Calculated properties

rev-vdW-DF2 predicts that the reaction CH3C(CH3)NH* → CH3C(CH3)N* + H* on W(110) (remark: not checked against measurements) has a reaction energy (each species adsorbed separately) of -1.04 eV.
rev-vdW-DF2 predicts that the dissociation of adsorbed N2 into 2 N adatoms on Ir(111) with NH preadsorbed at 7.8 nm⁻² (periodic surface cell of 1.03 square nanometres) (remark: not checked against measurements; the layer rearranges into a higher form than its reference, and a lower one may exist) has a reaction energy (each species adsorbed separately) of 1.63 eV.